Simulation summary

Task: estimate the HISS result for Ga₄SiO₈ (space group C2/m) (+3% biaxial strain in the (001) plane).
Answer: calculated energy band gap 5.30 eV